Calculated properties

r2SCAN+rVV10 gives cubic BaRhSb (P2_13) a Rh–Sb nearest-neighbor distance of 2.53 Å and a Ba–Rh nearest-neighbor distance of 3.23 Å. r2SCAN gives β1-PdZn a Pd–Zn nearest-neighbor distance of 2.63 Å. r2SCAN+rVV10 predicts that monoclinic Ba6Sb2PCl3 (C2/m) has a Ba–P nearest-neighbor distance of 3.18 Å, a Ba–Cl nearest-neighbor distance of 3.34 Å and a Ba–Sb nearest-neighbor distance of 3.38 Å. r2SCAN predicts that monoclinic K2U3N6 (C2/m) has a U–N nearest-neighbor distance of 2.13 Å and a K–N nearest-neighbor distance of 2.99 Å. r2SCAN gives orthorhombic HfZr2IrAu2Al3 (Amm2) an Au–Al nearest-neighbor distance of 2.61 Å, an Ir–Al nearest-neighbor distance of 2.61 Å, a Hf–Ir nearest-neighbor distance of 2.72 Å and a Zr–Ir nearest-neighbor distance of 2.77 Å. r2SCAN predicts that orthorhombic Ta5NbW6 (Immm) has a Nb–W nearest-neighbor distance of 2.79 Å and a Ta–W nearest-neighbor distance of 2.79 Å. r2SCAN+U gives cubic KPu4Cl12 (Im-3) a Pu–Cl nearest-neighbor distance of 2.77 Å and a K–Cl nearest-neighbor distance of 3.56 Å. r2SCAN predicts that cubic Gd3InN (Pm-3m) has a Gd–N nearest-neighbor distance of 2.44 Å and a Gd–In nearest-neighbor distance of 3.45 Å.